Sc2TeSe2 (Immm) by Boltzmann equation in r2SCAN+rVV10 => proportion of κL due to wave-like phonon tunnelling at room temperature (Boltzmann equation, r2SCAN) 2.24 %, ratio of largest to smallest principal lattice thermal conductivity at room temperature from the phonon Boltzmann equation at the r²SCAN level 1.73, smallest principal value of the lattice thermal conductivity tensor at room temperature from the Boltzmann transport equation with r²SCAN 4.40 W/m·K, mean phonon Γ/ω at room temperature (r2SCAN BTE) 1.84 %, Tr(κL)/3 at room temperature from DFT (r2SCAN) and the Boltzmann transport equation 6.47 W/m·K
Zn₄SeS₃ (R3m) by DFT-HSE06 => computed Eg^dir 2.72 eV
HgCd₄Te₅ (I4̄), temperature: 300 by Boltzmann equation in r2SCAN+rVV10 => Tr(κL)/3 at room temperature from DFT (r2SCAN) and the Boltzmann transport equation 1.41 W/m·K, smallest principal value of the lattice thermal conductivity tensor at room temperature from the Boltzmann transport equation with r²SCAN 1.27 W/m·K, ratio of largest to smallest principal lattice thermal conductivity at room temperature from the phonon Boltzmann equation at the r²SCAN level 1.17, mean fractional phonon linewidth ⟨Γ/ω⟩ at room temperature from vdW-corrected r²SCAN 3.9 %
Ag₃CuIn₄Te₈ (P4̄) by phonons at Γ and the response to a field (r2SCAN+rVV10) => zero-frequency dielectric constant ε(0) given to AMSET 12.8, effective energy of the polar optical phonons 20 meV
Li2CdI4 (I-42m) by an optimally tuned hybrid (PBE-based, with a spin-orbit correction) => computed energy difference ΔEg between the smallest direct and fundamental band gaps using the optimally tuned (OT) hybrid 0.00 eV
Mg₂Al₃CrS₈ (R3̄m), temperature: 300, mass of: Al, mass: 52.0 by Boltzmann equation in the hybrid HSE06, with Al's mass set to 52 (remark: without scattering by spins) => average κL at room temperature (HSE06 BTE, one element's mass modified) 10.69 W/m·K, largest principal value of the HSE06 BTE lattice thermal conductivity tensor at room temperature after mass substitution on one element 11.53 W/m·K, HSE06 Boltzmann-transport lattice thermal conductivity κl along the poorest-conducting direction at room temperature after mass substitution on one element 10.26 W/m·K, lattice thermal conductivity anisotropy ratio κ_max/κ_min at room temperature (BTE, HSE06, one element's mass changed) 1.12, directionally averaged lattice thermal conductivity of the isotopically pure crystal at room temperature from the Boltzmann transport equation using HSE06, with an altered atomic mass for one element 10.75 W/m·K, a-axis lattice thermal conductivity at room temperature (BTE, HSE06, atomic mass of one element modified) 10.26 W/m·K
BaGe₂O₅ (Cmce), temperature: 300, mass of: Ba, mass: 40.1 by Boltzmann equation in r2SCAN, with Ba's mass set to 40.1 => relative coherence contribution to the lattice thermal conductivity at room temperature (BTE, r2SCAN, one element's mass changed) 6.89 %, four-phonon scattering fraction for heat-carrying modes at room temperature from the Boltzmann transport equation with r2SCAN and an altered atomic mass for one element 4.7 %, Λ50 at room temperature (phonon BTE, r2SCAN, mass of one element changed) 26.0 nm, lattice thermal conductivity along the a axis at room temperature from the Boltzmann transport equation in r2SCAN with the atomic mass of one element changed 7.64 W/m·K, r2SCAN lattice thermal conductivity κ_lat in the b direction at room temperature from the Boltzmann transport equation with one element's mass altered 6.79 W/m·K, c-axis lattice thermal conductivity at room temperature from the Boltzmann transport equation in r2SCAN with the atomic mass of one element altered 2.71 W/m·K
CoO2 (C2/m) by r2SCAN+U => magnetic moment per atom 0.00 μB per atom
SrAlGeF (001) surface (P4/nmm) by DFT-r2SCAN => surface energy γ 0.95 J m-2
La6N5 (R-3m) by r2SCAN+rVV10 => E_form -1.47 eV/atom
BaIBr (Pnma) by r2SCAN+rVV10 => magnetic moment per atom 0.00 μB per atom
1T-HfTe₂ (0001) surface (P3̄m1) by DFT-r2SCAN => surface energy γ 0.04 J m-2